Compound, Space group, Theory, Result
Ag2Zn3O4, P1, r²SCAN, computed smallest direct gap 0.68 eV
WO3(10-10) slab, P31c, r2SCAN+rVV10, E_vac − E_VBM 8.5 eV